When an O atom (bonded to 2 In and 1 Ga; 2.62 Å from the defect) at interstitial H (charge +1; as a hydroxyl; nearest metals In at 2.5 Å, In at 2.7 Å, In at 2.7 Å, In at 2.9 Å and In at 3.2 Å) in amorphous In-Ga-O with In:Ga = 3:1 is calculated with LAK on r2SCAN geometries (remark: such values missed their lab check; a learned potential made the glass), the quadrupole coupling C_Q of ¹⁷O is -2.10 MHz.

We ran r²SCAN on an O atom (bonded to 2 In and 1 Ga; 2.40 Å from the defect) at interstitial H (charge +1; as a hydroxyl; nearest metals Zn at 2.5 Å, In at 2.7 Å, In at 2.8 Å, In at 3.2 Å and In at 3.2 Å) in amorphous oxide with a metal composition of In:Ga:Zn = 2:1:1 (remark: such values missed their lab check; a learned potential made the glass) and found that its quadrupole coupling C_Q of ¹⁷O is 3.95 MHz and its field-gradient asymmetry η is 0.38.